First-principles data

rev-vdW-DF2 predicts that a 2D sheet of P (P3̄m1, #164) (1-layer-thick film) has an ionization potential of 6.36 eV.
DFT (PBEsol) predicts that the (100) surface of Cu2GeS3 (Imm2) (3.7 Å film) has an ionization potential of 4.95 eV.
r2SCAN+D3(BJ)-ATM gives the (100) surface of In3AsSSe2 (Pmn21) (10.3 Å film) an ionization potential of 5.65 eV.
HISS predicts that O_{F} (site 1 of 3) in a sheet of F7 In3 Se1 (on 1 of 21 sublattice sites) (remark: doubtful) has an ionization potential of 7.97 eV.
HSE12 predicts that the (11-20) surface of CsLiTlBi (R3m) (4.9 Å film) has an ionization potential of 3.66 eV.
DFT (PBEsol) gives the O2 Pd1 Rb2(010) surface (Immm, #71) (6.1 Å thick layer) an ionization potential of 1.06 eV.
HSE06 hybrid DFT predicts that a (100)-oriented film of F3 H1 Mg1 Rb2 (~10 Å thick ({100} of the parent tetragonal lattice), outermost Rb replaced by Tl) has an ionization potential of 5.76 eV.
MS0 gives the (110) surface of Cd2SPo (I-42d) (8.9 Å film) an ionization potential of 5.41 eV.
r2SCAN+rVV10 predicts that the Ga2 In1 P2 Sb1(010) surface (Imm2, #44) (10.3 Å thick layer) has an ionization potential of 4.52 eV.
rev-vdW-DF2 predicts that a sheet of LiSnBr3 (Cmc21) (1 layer) has an ionization potential of 6.61 eV.
DFT-LDA predicts that the (10-10) surface of CaO (P63/mmc) (10.3 Å film) has an ionization potential of 4.31 eV.
r2SCAN+rVV10 predicts that a 2D sheet of Se4 Te1 Zr1 (C2/m, #12) (2-layer) has an ionization potential of 5.72 eV.
HSE06 hybrid DFT predicts that the (010) surface of Cs2TlAs (P21/m) (7.5 Å film) has an ionization potential of 2.59 eV.
DFT (PBEsol) gives the Au2 Ba1 Se4 Si1(001) surface (I222, #23) (8.2 Å thick layer) an ionization potential of 5.21 eV.
rev-vdW-DF2 gives the F6 Pb2 Sr1(001) surface (Immm, #71) (18.6 Å thick layer) an ionization potential of 6.29 eV.
HSE06 hybrid DFT gives Se_{Br} in a sheet of Br1 Ca1 O1 (on 1 of 8 sublattice sites) (remark: doubtful) an ionization potential of 7.39 eV.
DFT-LDA predicts that a 2D sheet of Al1 Ga1 Se3 (Cmc2₁, #36) (2-layer) has an ionization potential of 6.25 eV.
HSE06+D3(BJ) gives a 2D sheet of Cl1 Sb1 Se1 (P3m1, #156) (1-layer-thick film) (remark: doubtful) an ionization potential of 6.25 eV.
r2SCAN meta-GGA gives the Ba1 F1 Ga1 Sb1(100) surface (P4/nmm, #129) (9.6 Å thick layer) an ionization potential of 3.52 eV.
r2SCAN+D3(BJ)-ATM predicts that the O4 Se1 Sr1(100) surface (Cmcm, #63) (11.2 Å thick layer) has an ionization potential of 7.83 eV.
DFT (PBEsol) predicts that the As1 Ga2 In1 Sb2(010) surface (Cm, #8) (6.5 Å thick layer) has an ionization potential of 4.71 eV.
r2SCAN+rVV10 gives a 2D sheet of As1 Au1 Te1 (Pca2₁, #29) (2-layer) an ionization potential of 4.85 eV.
HISS gives the Cd3 Hg1 Se4(110) surface (Pmn2₁, #31) (11.3 Å thick layer) an ionization potential of 6.48 eV.
HISS predicts that the S1 Se2 Zn3(010) surface (Cc, #9) (17.6 Å thick layer) has an ionization potential of 6.72 eV.